Calculated properties

When Ba3Ag8Zn3 (space group No. 71) is calculated with r2SCAN, the absorptive part of the interband relative permittivity at 3 eV is 5.2 and the absorptive part of the interband relative permittivity at 5 eV is 3.7.

We ran r2SCAN on LaY5In6 (space group No. 71) and found that its absorptive part of the interband relative permittivity at 0.5 eV is 19, its absorptive part of the interband relative permittivity at 0.75 eV is 25, its absorptive part of the interband relative permittivity at 1 eV is 39, its absorptive part of the interband relative permittivity at 1.25 eV is 42, its absorptive part of the interband relative permittivity at 1.5 eV is 35 and its absorptive part of the interband relative permittivity at 2 eV is 25.

When CuAu5Zn6 (space group No. 71) is calculated with r2SCAN, the absorptive part of the interband relative permittivity at 0.5 eV is 68, the absorptive part of the interband relative permittivity at 0.75 eV is 27, the absorptive part of the interband relative permittivity at 1 eV is 11, the absorptive part of the interband relative permittivity at 1.25 eV is 6.0, the absorptive part of the interband relative permittivity at 1.5 eV is 4.5 and the absorptive part of the interband relative permittivity at 2 eV is 9.8.

We ran r2SCAN on Ca2AuGa7 (space group No. 99) and found that its absorptive part of the interband relative permittivity at 0.5 eV is 40, its absorptive part of the interband relative permittivity at 0.75 eV is 29, its absorptive part of the interband relative permittivity at 1 eV is 20, its absorptive part of the interband relative permittivity at 1.25 eV is 19, its absorptive part of the interband relative permittivity at 1.5 eV is 26 and its absorptive part of the interband relative permittivity at 2 eV is 29.

We ran r2SCAN on Mg5In6Sn (space group No. 71) and found that its absorptive part of the interband relative permittivity at 0.5 eV is 162, its absorptive part of the interband relative permittivity at 0.75 eV is 84, its absorptive part of the interband relative permittivity at 1 eV is 64, its absorptive part of the interband relative permittivity at 1.25 eV is 57, its absorptive part of the interband relative permittivity at 1.5 eV is 46 and its absorptive part of the interband relative permittivity at 2 eV is 19.

When NbAlB (space group No. 63) is calculated with r2SCAN, the absorptive part of the interband relative permittivity at 3 eV is 22 and the absorptive part of the interband relative permittivity at 5 eV is 15.

When Mg4PdGa2 (space group No. 65) is calculated with r2SCAN, the absorptive part of the interband relative permittivity at 0.5 eV is 37, the absorptive part of the interband relative permittivity at 0.75 eV is 35, the absorptive part of the interband relative permittivity at 1 eV is 40, the absorptive part of the interband relative permittivity at 1.25 eV is 42, the absorptive part of the interband relative permittivity at 1.5 eV is 33 and the absorptive part of the interband relative permittivity at 2 eV is 17.

When La2In3Ge3 (space group No. 47) is calculated with r2SCAN, the absorptive part of the interband relative permittivity at 3 eV is 10 and the absorptive part of the interband relative permittivity at 5 eV is 6.5.